When BaCa2(AsO4)2 (R-3) is calculated with hybrid DFT (HSE06), the electronic permittivity is 3.10, the lowest optical vibration at Γ is 79 cm⁻¹ and the highest vibration at Γ, with the longitudinal shift is 915 cm⁻¹.

When Cu2B2Se3S (C2) is calculated with r2SCANh, the electronic permittivity is 7.87, the lowest optical vibration at Γ is 79 cm⁻¹ and the highest vibration at Γ, with the longitudinal shift is 649 cm⁻¹.

When Zn5SeS4 (I-4m2) is calculated with r2SCANh, the electronic permittivity is 5.34, the lowest optical vibration at Γ is 63 cm⁻¹ and the highest vibration at Γ, with the longitudinal shift is 340 cm⁻¹.

We ran HSE06, on the structure from r2SCAN+rVV10 on Ca4MnTe5 (I-4) and found that its electronic permittivity is 4.20.

When NaGe2N3 (Cmc2_1) is calculated with DFT (r2SCAN), the electronic permittivity is 4.67, the lowest optical vibration at Γ is 156 cm⁻¹, the highest vibration at Γ, with the longitudinal shift is 996 cm⁻¹ and the mean frequency of the polar vibrations is 391 cm⁻¹.

When MgGa2Te4 (I-4) is calculated with HSEsol, the electronic permittivity is 7.50, the lowest optical vibration at Γ is 58 cm⁻¹ and the highest vibration at Γ, with the longitudinal shift is 271 cm⁻¹.

We ran r2SCANh on ZnAlON (Pca2_1) and found that its electronic permittivity is 3.93, its lowest optical vibration at Γ is 129 cm⁻¹ and its highest vibration at Γ, with the longitudinal shift is 860 cm⁻¹.

We ran HSE06+D3 on Er3Ga5O12 (Ia-3d) and found that its electronic permittivity is 3.65, its lowest optical vibration at Γ is 87 cm⁻¹ and its highest vibration at Γ, with the longitudinal shift is 783 cm⁻¹.

When double perovskite Ba2ErNbO6 is calculated with r2SCAN0, the electronic permittivity is 4.02, the lowest optical vibration at Γ is -40 cm⁻¹ and the highest vibration at Γ, with the longitudinal shift is 844 cm⁻¹.

When zincblende MgS is calculated with HSEsol, the electronic permittivity is 3.80, the lowest optical vibration at Γ is 339 cm⁻¹ and the highest vibration at Γ, with the longitudinal shift is 436 cm⁻¹. In experiments on MgS (rock salt, Fm-3m), the electronic permittivity is 5.1.

When WO2F (C2/c) is calculated with PBEsol+U, on the structure from r2SCAN+U, the electronic permittivity is 5.59.

When Zn(IO3)2·H2O (P2_1/c) is calculated with r2SCAN0, the electronic permittivity is 2.96, the lowest optical vibration at Γ is -8 cm⁻¹ and the highest vibration at Γ, with the longitudinal shift is 3762 cm⁻¹.

When alpha-Ga4GeO8 (C2/m) is calculated with r2SCANh, the electronic permittivity is 3.47, the lowest optical vibration at Γ is 112 cm⁻¹ and the highest vibration at Γ, with the longitudinal shift is 839 cm⁻¹.

When ZnScGaO4 (R3m) is calculated with DFT (r2SCAN), the electronic permittivity is 4.03.

When ScB3O6 (C2) is calculated with r2SCANh, the electronic permittivity is 2.67, the lowest optical vibration at Γ is 155 cm⁻¹ and the highest vibration at Γ, with the longitudinal shift is 1601 cm⁻¹.

We ran r2SCANh on ZnBe2Te3 (Cc) and found that its electronic permittivity is 6.96, its lowest optical vibration at Γ is 60 cm⁻¹ and its highest vibration at Γ, with the longitudinal shift is 481 cm⁻¹.

We ran HSE06, on the structure from r2SCAN on Gd2ZrO5 (P2_1/c) and found that its electronic permittivity is 4.10.

When EuLu2O4 (Pnma) is calculated with HSE06, on the structure from r2SCAN, the electronic permittivity is 4.16.

When scheelite-type BaWO4 is calculated with hybrid DFT (HSE06), the electronic permittivity is 3.13, the lowest optical vibration at Γ is 65 cm⁻¹ and the highest vibration at Γ, with the longitudinal shift is 960 cm⁻¹.

When ordered Mg0.75Cd0.25S (Pmn2_1) is calculated with DFT (r2SCAN), the electronic permittivity is 4.11.

We ran HSE06, on the structure from r2SCAN+rVV10 on Ba3NbO6 (P1) and found that its electronic permittivity is 4.22.

We ran r2SCANh on pyrochlore Sm2Zr2O7 and found that its electronic permittivity is 4.21, its lowest optical vibration at Γ is 44 cm⁻¹ and its highest vibration at Γ, with the longitudinal shift is 774 cm⁻¹.

We ran HSEsol on ZnAl2GeN4 (I-42m) and found that its electronic permittivity is 4.66, its lowest optical vibration at Γ is 200 cm⁻¹ and its highest vibration at Γ, with the longitudinal shift is 883 cm⁻¹.

When Zn3Ta2O8 (C2/c) is calculated with DFT (r2SCAN), the electronic permittivity is 4.16, the lowest optical vibration at Γ is 68 cm⁻¹, the highest vibration at Γ, with the longitudinal shift is 823 cm⁻¹, the lowest polar vibration is 143 cm⁻¹ and the static birefringence is 0.96.